Computed values

L12 Au₃Cu by OFR2 -> density of states within about 0.4 eV of the Fermi level 0.295 states/eV per atom
TaZnAl₂ in P4/mmm, neutral point defect Ta_Zn, 32-site supercell by HSE06 -> density of states within about 0.4 eV of the Fermi level 0.310 states/eV per atom
Nb₂V₅Mo₅ in C2/m, neutral point defect v_V (next to 6 Mo, 4 Nb and 4 V), 36-site supercell by r²SCAN+SOC -> density of states within about 0.4 eV of the Fermi level 0.952 states/eV per atom
Pt5InGe in P4/mmm by r²SCAN+SOC -> density of states within about 0.4 eV of the Fermi level 0.439 states/eV per atom
KNa₂Ga₃Te₆ in C2/m by r2SCAN -> density of states within about 0.4 eV of the Fermi level 0.271 states/eV per atom
CoNi₃B₂ in Fmm2, point defect Fe_Co, 16.7% Fe substitution by PBEsol -> density of states within about 0.4 eV of the Fermi level 0.776 states/eV per atom, spin polarisation near the Fermi level -14.86 %, net spin moment of the cell 4.919 μB, largest spin moment on one atom 1.648 μB
Zr₃Sn in Pm3̄m, point defect In_Sn, 1 of 8 replaced by HSE06 -> density of states within about 0.4 eV of the Fermi level 0.864 states/eV per atom
Ca₅Zn₃ in Fmmm, point defect Cu_Zn (8-fold site), 1 of 12 replaced by OFR2 -> density of states within about 0.4 eV of the Fermi level 0.837 states/eV per atom
Fe₂NiSn₃ in Cmmm by PBEsol -> density of states within about 0.4 eV of the Fermi level 0.740 states/eV per atom, spin polarisation near the Fermi level -22.99 %, largest spin moment on one atom 1.515 μB
VSiC2 in P3m1 by optB86b-vdW -> density of states within about 0.4 eV of the Fermi level 0.393 states/eV per atom
Au5Ag4 in I4/mmm by PBEsol -> density of states within about 0.4 eV of the Fermi level 0.273 states/eV per atom
Mg₃Y₃RhCuZn in P3, neutral point defect V_Y, 27-site supercell by r2SCAN -> density of states within about 0.4 eV of the Fermi level 0.702 states/eV per atom
Pt2CuGa in I4/mmm, neutral Cu-on-Pt antisite, 32-atom cell by rev-vdW-DF2 -> density of states within about 0.4 eV of the Fermi level 0.260 states/eV per atom
Co₅Ga₃ in Cmmm by PBEsol -> density of states within about 0.4 eV of the Fermi level 0.979 states/eV per atom, spin polarisation near the Fermi level -40.49 %, largest spin moment on one atom 1.651 μB
Ba₂Au₃AgGa₄ in C222 by PBEsol -> density of states within about 0.4 eV of the Fermi level 0.537 states/eV per atom
Gd₃SnO in C222, point defect Si_Sn, 1 of 6 replaced by PBEsol -> density of states within about 0.4 eV of the Fermi level 1.325 states/eV per atom, spin polarisation near the Fermi level 1.10 %, net spin moment of the cell 0.188 μB, largest spin moment on one atom 6.908 μB